compound & space group & theory & energy of formation [eV per atom] \\
\hline
orthorhombic Ca$_3$Os$_2$Ga$_2$Si$_4$ & Immm & r2SCAN meta-GGA & -0.5 \\
tetragonal DyLuS$_2$ & P4/mmm & r2SCAN meta-GGA & -2.2 \\
tetragonal Ba$_4$ZnFe$_4$O$_{11}$ & I$\bar{4}$ & r2SCAN+U & -2.2 \\
trigonal SbTe & P$\bar{3}$m1 & r2SCAN meta-GGA & -0.1 \\
monoclinic NaAgCrF$_6$ & C2/c & r2SCAN+U & -2.5 \\
orthorhombic CrNbO$_4$ & Cmmm & r2SCAN+rVV10 & -2.7 \\
tetragonal PdPtI$_4$ & P4$_2$/m & optB86b-vdW & -0.1 \\
monoclinic MoTcCl$_7$ & P2$_1$/c & r2SCAN+U+rVV10 & -1.1 \\
LiSbS2 & Pna21 & r2SCAN meta-GGA & -0.8 \\
LaHfSbO6 & P-6c2 & r2SCAN meta-GGA & -2.9 \\
orthorhombic AgBiMn$_2$O$_6$ & Imma & DFT (PBE) & -1.2 \\
NaNbOBr4 & C2 & rev-vdW-DF2 & -1.5 \\
monoclinic (C$_2$H$_6$O)$_2$(Br$_2$) & C2 & r2SCAN+D4 & -0.4 \\
hexagonal MgIn$_3$ & P6$_3$/mmc & DFT (PBE) & 0.0 \\
orthorhombic KInBr$_2$ & Cmcm & r2SCAN+rVV10 & -1.3 \\
trigonal Cs$_2$Fe$_5$O$_9$ & P$\bar{3}$m1 & r2SCAN+rVV10 & -1.7 \\